Simulation summary

With optB88-vdW, we obtain for La2Lu2S4TeSe (C2) (remark: doubtful: it includes the strain energy of another functional's geometry) an enthalpy of mixing ΔH_mix from the C2/m end members Lu4S4TeSe and La4S4TeSe of 26.31 meV atom⁻¹.
Calculations on LaLu3S4TeSe (P1) with optB88-vdW (remark: doubtful: it includes the strain energy of another functional's geometry) yield an enthalpy of mixing ΔH_mix from the C2/m end members Lu4S4TeSe and La4S4TeSe of 19.32 meV atom⁻¹.